{"compound": "Ag8Al", "space_group": "I4/mmm", "system": "(100)-oriented surface, 17.1 Å thick", "method": "r²SCAN", "remark": "doubtful", "density of states within about 0.2 eV of the Fermi level [states/eV per atom]": 0.252}
{"compound": "PtNi6Ge", "space_group": "P-6m2", "system": "neutral interstitial hydrogen, 24 atoms per supercell", "method": "LDA", "remark": "doubtful", "net spin moment of the cell [μB]": 0.952}
{"compound": "LaPd4Se2", "space_group": "P4_2/mnm", "system": "chlorine substituting for selenium, 1 out of 8", "method": "HSE06", "substitution energy [eV]": 0.65}
{"compound": "Mg2Pb3Se3Te2", "space_group": "Imm2", "method": "HSE06", "onset of strong absorption (10 per μm) [eV]": 2.000, "reflectance at 589 nm [%]": 44.65, "refractive index at 589 nm": 4.942, "extinction coefficient at 589 nm": 0.635, "refractive index at 193 nm": 1.533, "extinction coefficient at 193 nm": 1.666}
{"compound": "Ca4H2F2Br3Cl", "space_group": "Fmm2", "method": "r2SCAN+D3(BJ)", "mean electron mass [m_e]": 0.66}
{"compound": "silver indium diselenide", "space_group": "R-3m", "system": "mercury substituting for indium, 1 out of 7", "method": "GGA-PBEsol", "density of states within about 0.4 eV of the Fermi level [states/eV per atom]": 0.385}
{"compound": "calcium hexafluorotitanate", "system": "(001)-cut slab, ca. 8 Å thick, outermost fluorine exchanged for hydrogen", "method": "r²SCAN", "ionization energy [eV]": 7.28}
{"compound": "TiRu2Ni2Al3", "space_group": "Cm", "system": "Mo substituting for Ti, 1 in 4", "method": "HISS", "density of states within about 0.4 eV of the Fermi level [states/eV per atom]": 0.296}